Calculations on the gas-phase DEA reaction TiHF3 + e⁻ → TiHF2 + F⁻ with CCSD(T)//ωB97X-D3(BJ) (remark: not checked against measurements) yield an Eth (thermochemical, 0 K) of 2.68 eV.
With r²SCAN-D4//ωB97X-D3(BJ), we obtain for the gas-phase ion-pair formation e⁻ + IrMeF → IrMe⁺ + F⁻ + e⁻ (remark: not checked against measurements; a ground state's spin is unsure) an Eth (thermochemical, 0 K) of 9.23 eV.
With ωB97M-V//ωB97X-D3(BJ), we obtain for the gas-phase dissociative ionization e⁻ + InCl3(PH3) → InCl3 + PH3⁺ + 2 e⁻ (remark: not checked against measurements) an Eth (thermochemical, 0 K) of 10.52 eV.
Calculations on gas-phase Mo(CO)3⁺ production via e⁻ + Mo(C2H4)(CO)3 → Mo(CO)3⁺ + C2H4 + 2e⁻ with ωB97M-V//ωB97X-D3(BJ) (remark: not checked against measurements; far from the other functionals) yield an Eth (thermochemical, 0 K) of 8.96 eV.